{"formula": "O8PaRbV2", "sg": "#164", "xc": "DFT-r2SCAN", "minimum V–O interatomic distance [Å]": 1.61, "minimum Pa–O interatomic distance [Å]": 2.16, "minimum Rb–O interatomic distance [Å]": 3.11}
{"formula": "Hf2MnRh", "sg": "#225", "xc": "DFT-r2SCAN", "minimum Hf–Mn interatomic distance [Å]": 2.77, "minimum Hf–Rh interatomic distance [Å]": 2.77}
{"formula": "BiI6LiNa2", "sg": "#146", "xc": "r²SCAN+rVV10", "minimum Li–I interatomic distance [Å]": 2.97, "minimum Bi–I interatomic distance [Å]": 3.07, "minimum Na–I interatomic distance [Å]": 3.13}
{"formula": "Al4Co3", "sg": "#166", "xc": "DFT-r2SCAN", "shortest Co–Co bond length [Å]": 2.37, "minimum Co–Al interatomic distance [Å]": 2.38}
{"formula": "As2Ca2Rh5Zn", "sg": "#127", "xc": "DFT-r2SCAN", "minimum Rh–As interatomic distance [Å]": 2.44, "minimum Rh–Zn interatomic distance [Å]": 2.73, "minimum Ca–As interatomic distance [Å]": 2.75}
{"formula": "AgHfTi2", "sg": "#123", "xc": "DFT-r2SCAN", "minimum Ti–Ag interatomic distance [Å]": 2.90, "minimum Hf–Ti interatomic distance [Å]": 2.98}
{"formula": "CeCrOSe2", "sg": "#12", "xc": "DFT-r2SCAN", "minimum Cr–O interatomic distance [Å]": 2.00, "minimum Ce–O interatomic distance [Å]": 2.35, "minimum Cr–Se interatomic distance [Å]": 2.55}
{"formula": "F8MgNaZn2", "sg": "#12", "xc": "DFT-r2SCAN", "minimum Zn–F interatomic distance [Å]": 1.91, "minimum Mg–F interatomic distance [Å]": 1.97, "minimum Na–F interatomic distance [Å]": 2.18}
{"formula": "Ba3SrGe2O8", "sg": "P-3m1", "xc": "DFT-r2SCAN", "minimum Ge–O interatomic distance [Å]": 1.73, "minimum Ba–O interatomic distance [Å]": 2.39, "minimum Sr–O interatomic distance [Å]": 2.40}
{"formula": "ordered LaSe0.25S0.75", "sg": "#65", "xc": "r²SCAN+rVV10", "minimum La–S interatomic distance [Å]": 2.89, "minimum La–Se interatomic distance [Å]": 3.03}
{"formula": "CrRu6Ti5", "sg": "#71", "xc": "DFT-r2SCAN", "minimum Ti–Ru interatomic distance [Å]": 2.60, "minimum Cr–Ru interatomic distance [Å]": 2.65}
{"formula": "Au3Cr", "sg": "#59", "xc": "DFT-r2SCAN", "shortest Au–Au bond length [Å]": 2.83, "minimum Cr–Au interatomic distance [Å]": 2.85}
{"formula": "Li8Sb2Se", "sg": "#71", "xc": "DFT-r2SCAN", "minimum Li–Se interatomic distance [Å]": 2.54, "shortest Li–Li bond length [Å]": 2.67, "minimum Li–Sb interatomic distance [Å]": 2.81}
{"formula": "MnRuTa2", "sg": "#123", "xc": "DFT-r2SCAN", "minimum Ta–Mn interatomic distance [Å]": 2.64, "minimum Ta–Ru interatomic distance [Å]": 2.73}
{"formula": "IrPdTa2", "sg": "#123", "xc": "DFT-r2SCAN", "minimum Ta–Ir interatomic distance [Å]": 2.78, "shortest Pd–Pd bond length [Å]": 2.83}
{"formula": "Cu4NiSe4", "sg": "#121", "xc": "DFT-r2SCAN", "minimum Cu–Se interatomic distance [Å]": 2.37, "minimum Ni–Se interatomic distance [Å]": 2.41}
{"formula": "Cs2TcI4Br2", "sg": "C2/m", "xc": "r²SCAN+rVV10", "minimum Tc–Br interatomic distance [Å]": 2.51, "minimum Tc–I interatomic distance [Å]": 2.75, "minimum Cs–Br interatomic distance [Å]": 3.65}
{"formula": "Ba3Au2Sn2", "sg": "C2/m", "xc": "DFT-r2SCAN", "minimum Au–Sn interatomic distance [Å]": 2.87, "minimum Ba–Au interatomic distance [Å]": 3.33}
{"formula": "AtBr3Zr", "sg": "#9", "xc": "r²SCAN+rVV10", "minimum Zr–Br interatomic distance [Å]": 2.49, "minimum Zr–At interatomic distance [Å]": 2.79}
{"formula": "Pt3Rh4V", "sg": "#139", "xc": "DFT-r2SCAN", "minimum Rh–Pt interatomic distance [Å]": 2.65, "minimum V–Rh interatomic distance [Å]": 2.65, "shortest Pt–Pt bond length [Å]": 2.72}
{"formula": "B2Ru3Tb", "sg": "#191", "xc": "DFT-r2SCAN", "minimum Ru–B interatomic distance [Å]": 2.19, "shortest Tb–Tb bond length [Å]": 3.02}
{"formula": "Y4AsTe2Se", "sg": "P2/m", "xc": "r²SCAN+rVV10", "minimum Y–As interatomic distance [Å]": 2.81, "minimum Y–Se interatomic distance [Å]": 2.87, "minimum Y–Te interatomic distance [Å]": 3.10}
{"formula": "K3S8Y3Zr", "sg": "#166", "xc": "r²SCAN+rVV10", "minimum Zr–S interatomic distance [Å]": 2.60, "minimum Y–S interatomic distance [Å]": 2.73, "minimum K–S interatomic distance [Å]": 3.16}
{"formula": "AsNb2Rb3Se11", "sg": "#9", "xc": "r²SCAN+rVV10", "minimum Nb–Se interatomic distance [Å]": 2.35, "shortest Se–Se bond length [Å]": 2.35, "minimum As–Se interatomic distance [Å]": 2.39, "minimum Rb–Se interatomic distance [Å]": 3.34}